First-principles data

r²SCAN ΔSCF run on amorphous In-Ga-Zn-O (In:Ga:Zn = 2:1:3), In atom (with a share of the trapped electrons; neighbours O at 2.15, 2.24, 2.32 and 2.34 Å; nearest metal In at 3.35 Å; 1.91 Å from the defect) at an O vacancy (charge 0; the missing O was bonded to 3 In and 1 Zn; nearest metals In at 1.9 Å, Zn at 2.3 Å, In at 2.4 Å, In at 2.5 Å and Zn at 2.8 Å) (remark: not checked against measurements; a learned potential made the glass; it may ionize in a larger cell) finished: In 3d XPS binding energy shift vs. the mean over In atoms in the defect-free film = -0.70 eV
HSE06 ΔSCF on r²SCAN geometries run on amorphous In-Zn oxide (In:Zn = 5:1), In atom (with a share of the trapped electrons; neighbours O at 2.04, 2.09 and 2.11 Å; nearest metal In at 2.88 Å; 1.65 Å from the defect) at an O vacancy (charge 0; the missing O was bonded to 3 In; nearest metals In at 1.6 Å, In at 1.7 Å, In at 2.0 Å and In at 3.8 Å) (remark: not checked against measurements; a learned potential made the glass) finished: In 3d XPS binding energy shift vs. the mean over In atoms in the defect-free film = -0.06 eV
LAK ΔSCF on r²SCAN geometries run on In-Ga-O in the amorphous phase (In:Ga at. ratio 3:1), nearest metal to an H on metal at an O vacancy holding one H (charge -1; with two electrons trapped on metals) (remark: not checked against measurements; a learned potential made the glass; without the cell's charged background, about 0.2 eV higher per unit of positive charge; most sites may ionize in a larger cell; some sites aren't minima in HSE06; most sites are probably less stable than at charge +1) finished: In 3d ⟨ΔEb⟩ over 7 In sites (zero at the mean In binding energy of the film without defects) = -0.02 eV, lowest In 3d binding energy shift among 7 In sites with respect to the In average in the defect-free film = -0.54 eV, highest indium 3d binding-energy shift among the 7 sites occupied by indium, with that element's mean in the defect-free film taken as zero = 0.53 eV, site-averaged indium 3d core-electron binding energy shift (ΔCEBE) for the 3 sites bonded to 4 oxygen and 1 hydrogen atoms, relative to the indium mean in the defect-free film = 0.01 eV, site-averaged indium 3d core-electron binding energy shift (ΔCEBE) for the 4 sites bonded to 5 oxygen and 1 hydrogen atoms, relative to the indium mean in the defect-free film = -0.04 eV
r²SCAN ΔSCF run on amorphous In-Ga-Zn-O (In:Ga:Zn = 3:1:2), In atom (with a share of the trapped electrons; neighbours O at 2.08, 2.09, 2.14 and 2.14 Å; H at 1.98 Å; nearest metal Zn at 3.11 Å; 1.98 Å from the defect) at an O vacancy with one H 3.3 Å away (charge -1; as H on metal; the missing O was bonded to 3 In and 1 Zn; the metals nearest to the vacant site are In at 1.7 Å, In at 2.1 Å, In at 2.5 Å, In at 2.7 Å and Zn at 3.7 Å) (remark: not checked against measurements; a learned potential made the glass; it may ionize in a larger cell; metals trap two of the electrons, and in HSE06 such forms are almost never as stable as charge +1; without the cell's charged background, about 0.2 eV higher per unit of positive charge) finished: In 3d XPS binding energy shift vs. the mean over In atoms in the defect-free film = -0.42 eV